Simulation summary

Q: What does DFT-HSE06 give for Bi substituting for Ti (site 1 of 4) in Ti7NbN8 [R-3m] (14.3% Bi)?
A: The DOS within ~0.4 eV of E_F is 0.266 states/eV per atom.

Task: estimate the HSE12 result for B8 aluminum monophosphide (10-10) (slab thickness = 9.3 Å).
Answer: calculated band gap E_g 0.0 eV
As measured, bulk AlP (F-43m) has a band gap of 2.45 eV (300 K).

Q: What does DFT-PBEsol give for orthorhombic Ag2PO4 (001) [Fddd] (slab thickness = 8.9 Å)?
A: The surface energy per unit area is 0.7 J m⁻².

Task: estimate the HSE12s result for the (110) surface of AlN [P42/mnm] (9.4 Å film).
Answer: calculated band gap E_g 3.5 eV
When bulk AlN (2H wurtzite, P63mc) is measured, the band gap is 6.3 eV (direct).

Q: What does HISS give for the neutral F vacancy (site 2 of 3) in triclinic CuGeF6 [P-1] (32-site supercell)?
A: The calculated maximum bandgap in the neighbourhood of the Fermi energy is 1.359 eV, the calculated occupied-unoccupied gap is 0.249 eV, the cell spin magnetic moment is 3 Bohr magnetons and the maximum site-projected spin moment is 0.873 Bohr magnetons.

Q: What does DFT-r2SCAN give for a (110) film of TiVO4 (about 14 Å thick ({112} on the underlying tetragonal axes), with Se for the outermost O) (remark: doubtful: the cell isn't fully relaxed)?
A: The E_vac − E_VBM is 5.4 eV.

Task: estimate the DFT-HSE06 result for monoclinic La12AgAu2Zn6Al3 [C2] (remark: doubtful: it includes the strain energy of another functional's geometry).
Answer: enthalpy of mixing ΔH_mix from the C2/m end members La4AgZn2Al and La4AuZn2Al -1.056 meV per atom

Q: What does DFT-r2SCAN give for tetragonal hafnium tantalum vanadium germanide HfTaV2Ge2 [P4mm]?
A: The lattice parameter along the a axis is 3.627 angstrom and the unit cell dimension c is 7.173 angstrom.

Q: What does DFT-r2SCAN give for B substituting for N (site 2 of 3) in Nb5WC3N3 [P3m1] (1 in 12)?
A: The DOS within ~0.4 eV of E_F is 0.430 states/eV per atom.

Q: What does DFT-HSE06 give for a neutral S vacancy (next to 4 Cd) in CdZnS2 [F-43m] (32-atom cell)?
A: The mean outward NN displacement Δr around the defect is -0.440 angstrom and the maximum host-atom displacement Δr_max is 0.442 angstrom.

Task: estimate the DFT-r2SCAN result for a neutral O interstitial in RbHgTlCl6 [P312] (27-atom cell).
Answer: maximum host-atom displacement Δr_max 1.450 angstrom

Task: estimate the DFT-PBEsol result for Ga substituting for In in InAsS4 [I-4] (1 in 5).
Answer: energy of substitution -0.3 eV

Q: What does GW (G₀W₀@PBEsol) give for a 2D slab of trigonal magnesium aluminum selenide Mg2Al2Se5 [P-3m1] (1 ML)?
A: The calculated band gap E_g is 3.0 eV.

Task: estimate the DFT-r2SCAN result for monoclinic Cu4Zn2Sn2SeS3Te4 [Cm].
Answer: average distance d_avg from Se to the 4 nearest atoms 2.509 angstrom and average distance d_avg from S to the 4 nearest atoms 2.385 angstrom

Q: What does MACE-MPA-0 (machine-learned potential) give for orthorhombic Sr4Ni2Pt6Si3Ge5 [Fmm2]?
A: The volume is 19 Å3/atom.

Task: estimate the DFT-r2SCAN result for monoclinic rubidium silver gold selenide RbAgAu2Se2 [C2/m].
Answer: heat of formation -0.5 eV atom⁻¹

Q: What does AM05 give for the (100) surface of Au3Ag8 [C2/m] (4.4 Å film)?
A: The calculated band gap E_g is 0.0 eV.

Task: estimate the HSE06+D3(BJ) result for Y substituting for Mo in 3R-MoS2 [R3m] (1 in 12) (remark: doubtful: it includes the strain energy of another functional's geometry).
Answer: energy of substitution 1.1 eV

Task: estimate the DFT-PBEsol result for orthorhombic Sr-Ni-Mg-Zn compound Sr2Ni4Mg5Zn [Cmmm].
Answer: DOS within ~0.4 eV of E_F 0.550 states/eV per atom, G_H 30.27 GPa, aggregate Young's modulus Y (VRH) 76.82 GPa, highest zone-center phonon frequency of the computed cell 372.1 cm^-1, polycrystalline Poisson's ratio ν (Hill average) 0.269 and polycrystalline longitudinal sound velocity 4.737 km s⁻¹

Q: What does DFT-r2SCAN give for orthorhombic SnGe2Se2Te (100) [Cmc2_1] (slab thickness = 8.7 Å)?
A: The E_vac − E_VBM is 4.8 eV.

Task: estimate the DFT-PBEsol result for a neutral Ni vacancy (next to 6 Ni and 6 Pt) in Pt7Ni5 [P2/m] (24-atom cell) (remark: doubtful: it relaxed to a cell whose proportions differ from the given one's by over 8%).
Answer: DOS within ~0.4 eV of E_F 1.501 states/eV per atom, DOS spin polarization near E_F -29.54 %, cell spin magnetic moment 9.385 Bohr magnetons and maximum site-projected spin moment 0.716 Bohr magnetons

Task: estimate the DFT-PBEsol result for tetragonal Zr-Zn compound Zr5Zn (110) [P4/mmm] (slab thickness = 8.9 Å).
Answer: DOS within ~0.2 eV of E_F 1.459 states/eV per atom

Q: What does DFT-PBEsol give for a neutral Sc antisite on the La site in cubic La-Sc-Ga compound LaScGa2 [Fm-3m] (32-atom cell, chemical potentials of the pure elements)?
A: The energy of formation is 0.1 eV.

Task: estimate the DFT-PBEsol result for Pt replacing Cu in cubic Mg-Cu-Bi compound MgCu4Bi [F-43m] (substitution level 1/16).
Answer: DOS within ~0.4 eV of E_F 0.332 states/eV per atom